Simulation summary

## amorphous Si3N4 with 4.3 NH2 and 4.3 NH per nm², reaction [C2F3O2]* + Hf(NMe2)4 → NMe2* + [C2F3O2]Hf(NMe2)3 (Hf(NMe2)4 = tetrakis(dimethylamido)hafnium) at a full inhibitor layer of CF3COOH (bound by CF3COOH + NH2* → C2O2F3* + NH3; 3.4 per nm²), less one molecule per cell,, 1.16 nm² cell
HSE06-D3(BJ)//r2SCAN+rVV10 results
remark: not checked against measurements; an unconfirmed saddle; its edge-sharing tetrahedra may be unusually reactive; one patch of a glass that a learned potential made; the slab has a lower form
transition-state energy referenced to the reactants at infinite separation: 1.54 eV
activation barrier from the adsorbed state: 2.29 eV

## clean, unfunctionalized surface of amorphous Al<sub>2</sub>O<sub>3</sub>, reaction MoO2Cl2 → MoO2Cl* + Cl* at a full inhibitor layer of (dimethylamino)trimethylsilane (bound by SiMe3(NMe2) → SiC4H12N* + CH3*; 0.9 per nm²), slab cell with a surface area of 1.11 nm²
optB88-vdW//r2SCAN+rVV10 results
remark: not checked against measurements; one patch of a glass that a learned potential made
transition-state energy referenced to the reactants at infinite separation: -0.51 eV
activation barrier from the adsorbed state: 1.26 eV
ΔE, separated reactants → adsorbed products: -1.17 eV

## amorphous SiO<sub>2</sub> surface with an OH density of 4.1 nm⁻², reaction O-H* + MoO2Cl2 → O-MoO2Cl* + HCl at a full inhibitor layer of butanoic acid (bound by nPrCOOH + OH* → C4H7O2* + H2O; 3.4 per nm²), slab cell with a surface area of 1.45 nm²
ωB97M-V//r2SCAN+rVV10 results
remark: not checked against measurements; an unconfirmed saddle; one patch of a glass that a learned potential made; the slab has a lower form
transition-state energy referenced to the reactants at infinite separation: 0.76 eV
activation barrier from the adsorbed state: 1.62 eV

## amorphous TiO<sub>2</sub> surface with an OH density of 4.1 nm⁻², reaction O-H* + HfCl4 → O-HfCl3* + HCl at a full inhibitor layer of acetic acid (bound by AcOH + OH* → C2H3O2* + H2O; 4.1 per nm²), less one molecule per cell,, slab cell with a surface area of 1.46 nm²
r2SCAN+rVV10 results
remark: not checked against measurements; one patch of a glass that a learned potential made
transition-state energy referenced to the reactants at infinite separation: -0.62 eV
activation barrier from the adsorbed state: 0.57 eV
inhibitor-induced shift in transition-state energy (inhibited minus uninhibited surface, each at its best site): 0.85 eV
ΔE, separated reactants → adsorbed products: -0.72 eV
reaction energy from the separated reactants to the separated products: -0.40 eV

## amorphous HfO2 with 6.7 OH per nm², reaction [C6H6N]* + Hf(MeCp)2Me2 → Me* + [C6H6N]Hf(MeCp)2Me (Hf(MeCp)2Me2 = dimethylbis(methylcyclopentadienyl)hafnium) at a full inhibitor layer of aniline (bound by aniline + OH* → C6H6N* + H2O; 4.2 per nm²), less one molecule per cell,, 1.19 nm² cell
ωB97M-V//r2SCAN+rVV10 results
remark: not checked against measurements; from a constrained structure, not a true saddle; one patch of a glass that a learned potential made
transition-state energy referenced to the reactants at infinite separation: 0.66 eV
activation barrier from the adsorbed state: 1.64 eV

## pristine W(110), reaction Mo(NtBu)2(NMe2)2 → Mo(NtBu)(NMe2)2* + NtBu* (Mo(NtBu)2(NMe2)2 = bis(tert-butylimido)bis(dimethylamido)molybdenum) at a full inhibitor layer of butanal (bound by butanal → C4H7O* + ½ H2; 4.0 per nm²), slab cell with a surface area of 1.48 nm²
r2SCAN+rVV10 results
remark: not checked against measurements; from a constrained structure, not a true saddle; its electronic state is in doubt
transition-state energy referenced to the reactants at infinite separation: 6.02 eV
activation barrier from the adsorbed state: 6.75 eV
inhibitor-induced shift in transition-state energy (inhibited minus uninhibited surface, each at its best site): 11.20 eV

## pristine Cu(111), reaction HfCl4 → HfCl3* + Cl* at a full inhibitor layer of 1-octanethiol (bound by OctSH → C8H17S* + ½ H2; 6.1 per nm²), slab cell with a surface area of 1.48 nm²
optB88-vdW//r2SCAN+rVV10 results
remark: not checked against measurements; from a constrained structure, not a true saddle; the inhibitors move aside, over an unknown barrier
transition-state energy referenced to the reactants at infinite separation: 3.28 eV
activation barrier from the adsorbed state: 3.74 eV
inhibitor-induced shift in transition-state energy (inhibited minus uninhibited surface, each at its best site): 3.99 eV

## pristine Ru(0001), reaction Hf(NEtMe)4 → C12H31HfN4* + H* (by C-H scission; Hf(NEtMe)4 = tetrakis(ethylmethylamido)hafnium) at a full inhibitor layer of trimethoxy(propyl)silane (bound by Si(nPr)(OMe)3 → SiC6H15O3* + ½ H2; 1.9 per nm²), less one molecule per cell,, slab cell with a surface area of 1.57 nm²
optB88-vdW//r2SCAN+rVV10 results
remark: not checked against measurements
transition-state energy referenced to the reactants at infinite separation: -0.69 eV
activation barrier from the adsorbed state: 1.11 eV
inhibitor-induced shift in transition-state energy (inhibited minus uninhibited surface, each at its best site): 1.93 eV
ΔE, separated reactants → adsorbed products: -1.52 eV

## pristine TiN(100), reaction [C2H3O2]* + MoO2Br2 → Br* + [C2H3O2]MoO2Br* at a full inhibitor layer of acetic acid (bound by AcOH → C2H3O2* + ½ H2; 5.6 per nm²), slab cell with a surface area of 1.78 nm²
rev-vdW-DF2//r2SCAN+rVV10 results
remark: not checked against measurements; from a constrained structure, not a true saddle; the constraint may raise the top
transition-state energy referenced to the reactants at infinite separation: 0.80 eV